Calculated properties

r²SCAN+rVV10 predicts that GeTe(11-20) (R3m) deposited on ZrSe2(0001) (P-3m1) has an interfacial work of separation of 0.30 J/m², a minimum atom–atom distance between film and substrate of 3.31 Å and an interface dipole potential step ΔV of -0.63 eV.

r²SCAN+rVV10 gives a RuAl(110)/baddeleyite-type HfO2(−111) stack a film–substrate separation of 1.40 Å.

r2SCAN gives a film of VNi3 on ZnO(0001) an interfacial energy σ of 1.98 J/m².

r²SCAN+rVV10 with HSE06 band edges gives a Re(0001)/bixbyite-type In2O3(110) stack a barrier height Φ_Bn of -0.21 eV.

r²SCAN+rVV10 predicts that La2O3(0001) (P-3m1) deposited on Mo2N(101) (I4_1/amd) (remark: an idealized interface; this method failed its lab check) has a clamped-ion inverse interface capacitance of -1.2 m²/F and a ΔEOT in the optical (ion-clamped) limit of -0.4 Å.

r²SCAN+rVV10 predicts that LaOF(001) (P4/nmm) deposited on Ru(10-10) (P6_3/mmc) (remark: an idealized interface; this method failed its lab check) has a clamped-ion inverse interface capacitance of -1.0 m²/F and a ΔEOT in the optical (ion-clamped) limit of -0.3 Å.

r²SCAN+rVV10 predicts that Ge2Sb2Te5(0001) (P-3m1) deposited on InN(0001)A (P6_3mc) has an interfacial work of separation of 1.00 J/m², a minimum atom–atom distance between film and substrate of 2.03 Å and an interface dipole potential step ΔV of 0.14 eV.

r²SCAN+rVV10 with HSE06 band edges predicts that Fm-3m MnS(100) on Cmce Ta3I7(001) has a valence band offset E_v(MnS) − E_v(Ta3I7) of 0.59 eV and a conduction band offset E_c(MnS) − E_c(Ta3I7) of 2.16 eV.

r2SCAN gives the crystalline Zr/a-HfO2 interface (remark: a learned potential made the glass) a work function of the metal surface exposed by separating the interface of 3.756 eV and a work of adhesion W_ad for rigid separation of 4.240 J/m².

HSE06+SOC gives the InSb0.125P0.875/AlSb0.6875P0.3125 heterojunction, strained to InP (001) a conduction band offset E_c(AlSb0.6875P0.3125) − E_c(InSb0.125P0.875) of 0.660 eV, a valence band offset E_v(InSb0.125P0.875) − E_v(AlSb0.6875P0.3125) of -0.236 eV, a computed bandgap of InSb0.125P0.875 of 0.925 eV and a computed bandgap of AlSb0.6875P0.3125 of 1.349 eV.

r²SCAN+rVV10 gives K2Se(111) (Fm-3m) deposited on HfSe3(001) (P2_1/m) an interfacial work of separation of 0.25 J/m², a minimum atom–atom distance between film and substrate of 3.38 Å and an interface dipole potential step ΔV of -1.51 eV.

r²SCAN+rVV10 with dielectric-dependent hybrid r²SCAN band edges predicts that the CdSe(110) (F-43m)/AlInAs2(100) (P-4m2) [zincblende (110)] heterojunction (remark: not checked against measurements) has a valence band offset E_v(CdSe) − E_v(AlInAs2) of -0.95 eV and a conduction band offset E_c(CdSe) − E_c(AlInAs2) of -0.79 eV.